γ-TiAl (pressurized to 3 GPa) was studied in GGA-PBE, where its change in volume equals -2.477 %.

Within GGA-PBE, La₂PbHfO₆ (R3̄) (pressurized to 4 GPa) is found to have a change in volume of -4.224 %.

Within GGA-PBEsol, D022 VNi₃ (I4/mmm) (pressurized to 3 GPa) is found to have a change in volume of -1.204 %.

Within GGA-PBE, HfZr2O6 (P-3m1) (at 4 GPa) is found to have a change in volume of -1.604 %.

Within GGA-PBEsol, Co₃NiSi₄ (R3) (pressurized to 6 GPa) is found to have a change in volume of -2.397 %.

Within DFT-LDA, ReSeO₆ (P6/mmm) (pressurized to 1.5 GPa) is found to have a change in volume of -1.160 %.

SnCd₂Se₂Te (P3m1) (pressurized to 4.5 GPa) was studied in GGA-PBEsol, where its change in volume equals -6.146 %.

Within GGA-PBE, HfZr₂GeO₈ (P4̄m2) (pressurized to 5 GPa) is found to have a change in volume of -2.995 %.